First-principles data

According to r2SCAN+rVV10, Li2MnSe2 (space group Fdd2) has a maximum atomic magnetic moment μ_max of 4.23 μB, a saturation magnetisation μ_0M_s of 0.00 T and a lowest energy among non-FM spin configurations, referenced to FM of -91 meV per magnetic atom. According to r2SCANh, Li8Be3Ge4O15 (space group Cmc21) has a theoretical bandgap of 6.82 eV. According to r2SCAN+U, SrCoO3 (space group Cmcm) has a formation enthalpy of -1.80 eV per atom. According to r2SCAN meta-GGA, Na2Li6PtO6 (space group R-3) has a theoretical bandgap of 2.46 eV. At the HSE06 hybrid DFT level, BaAlBO4 (space group F-43m) shows a formation enthalpy of -2.94 eV per atom. According to DFT (PBE), MgSnP2 (space group I-42d) has a volumetric mass density of 3.33 g/cm³, an energy above the convex hull of competing phases of 8 meV per atom and a cohesive energy (E_coh) of 3.24 eV per atom. According to r2SCAN+rVV10, K2Mg(SeO3)2 (space group R-3m) has a theoretical bandgap of 5.09 eV. At the HSE06 hybrid DFT level, Li3BO3 (space group R3) shows a theoretical direct gap Eg^dir of 7.63 eV. At the the RPA on the volume (on PBEsol's orbitals) level, LiLaTe2 (space group R-3m) shows a volume in the random-phase approximation of 30.92 Å3/atom. Measurements on AuCl (I41/amd) find a cohesive energy of 526 kJ/mol (heats of formation). Measurements on AuCl (orthorhombic) find a density of 7.6 g/cm³ (298 K). At the r2SCAN+rVV10 level, AuCl (space group Cmme) shows a volumetric mass density of 7.91 g/cm³, an energy above the convex hull of competing phases of 23 meV per atom and a cohesive energy (E_coh) of 2.86 eV per atom. According to r2SCAN meta-GGA, LiMg2H5 (space group Cmcm) has a magnetic moment per atom of 0.00 Bohr magnetons per atom. At the PBE force theorem level, La2Co17 (space group R-3m) (transition: Curie) shows a Weiss constant θ from force-theorem Jij of 1500 K, a magnon bandwidth from the magnetic force theorem of 675 meV and a Dsw (magnetic force theorem) of 688 meV Å². At the r2SCAN meta-GGA level, MgNiH2 (space group P4/mmm) shows a magnetic moment per atom of 0.00 Bohr magnetons per atom. At the r2SCAN+U level, LiCo2F5 (space group I41/amd) shows a formation enthalpy of -2.48 eV per atom. According to r2SCAN meta-GGA, Mg2FeIr5B2 (space group P4/mbm) has a maximum atomic magnetic moment μ_max of 3.26 μB, a saturation magnetisation μ_0M_s of 0.00 T, an absolute DOS spin polarization at EF of 0.0 % and a lowest energy among non-FM spin configurations, referenced to FM of -26 meV per magnetic atom. At the HSE06+D3 level, MoSe2 (space group P63/mmc) shows a magnetic moment per atom of 0.00 Bohr magnetons per atom.